Calculations on rock-salt ZnO (space group Fm3̄m) (starting from the C2/c structure) with rigid-ion Morse (force field) yield an energy relative to the P42/mmc phase of -397.0 meV atom⁻¹.